Computed values

MgAsTe₂Br [#166] was studied in rev-vdW-DF2, where its magnetic moment per atom equals 0.00 μB/atom.
kyanite-type Al₂GeO₅ was studied in HSE06, where its magnetic moment per atom equals 0.00 μB/atom.
SnRh₂Ca [#225] was studied in r2SCAN, where its magnetic moment per atom equals 0.00 μB/atom.
Ir₇Mn₄Ge₆ [#229] was studied in r2SCAN (remark: the magnetic order is undecided), where its magnetic moment per atom equals 1.09 μB/atom.
Within r2SCAN+rVV10, Nb₂Ba₂Cs₃O₈ [#63] is found to have a magnetic moment per atom of 0.00 μB/atom.
Within r2SCAN, Al₂MgK₄SiO₈ [#81] is found to have a magnetic moment per atom of 0.00 μB/atom.
Within r2SCAN, Fe₇Ge₄ [#166] (remark: the magnetic order is undecided) is found to have a magnetic moment per atom of 0.00 μB/atom.
aluminum monophosphide [#136] was studied in r2SCAN+rVV10, where its magnetic moment per atom equals 0.00 μB/atom.